Calculated properties

Q: What does evGW0 from r2SCAN give for OsPTe (#14)?
A: The minimum vertical QP gap in eigenvalue-only self-consistent GW with fixed W (evGW0) is 2.06 eV.

Task: estimate the evGW0 from PBE result for RbO2H (#36).
Answer: minimum vertical QP gap in eigenvalue-only self-consistent GW with fixed W (evGW0) 6.76 eV